Computed values

Compound, System, Functional, Remark, Result
Bi-doped Σ11 (332)[1-10] symmetric tilt grain boundary in bcc Mo, one solute atom per 0.93 nm², RPBE, only its sign in r2SCAN was checked against measurements, "Rice-Wang ΔW_sep per solute, no solute migration to a better surface site after cleavage (< 0 embrittling) -2.12 eV"
Si substituting for Hf at the (101) twin boundary in monoclinic HfO2, "charge 0, one solute atom per 0.82 nm²", hybrid DFT (HSE06), not checked against measurements, "Rice-Wang change in work of separation per solute atom, solute at its most stable site on either fracture surface (negative if embrittling) -1.00 eV"
interstitial C at the coincidence interface of B20 CoSi(001) with O-terminated α-quartz SiO2(0001), "one solute atom per 1.54 nm², matched at 8:7 surface cells, rotated by 0°, SiO2 strained by 2.9% and 1.8%", DFT (r2SCAN), "this method missed its lab check; an idealized interface, with no sites tried inside the SiO2; the partner has distorted; r2SCAN probably overstates its magnetism; may not be fully relaxed; the host has moments that may be an artifact; the interface was relaxed in a higher electronic state; the fracture surfaces are metastable; the conductor would break within itself first; the bare oxygen-rich face may have a lower form", "Rice-Wang embrittlement energy per solute atom, signed negative for embrittlers and positive for cohesion enhancers, solute ending up on the CoSi fracture surface -0.08 eV; solute-induced change in the work of separation per unit area, with the solute left on the CoSi fracture surface -0.01 J/m²"
"theta-phase CuAl2, (112)[1-10] symmetric tilt GB, In on Cu site", one solute atom per 0.83 nm², DFT (PBEsol), "not checked against measurements; a lower, rearranged form isn't counted; the fracture surfaces are metastable", "Rice-Wang change in work of separation per solute atom, solute at its most stable site on either fracture surface (negative if embrittling) -1.57 eV"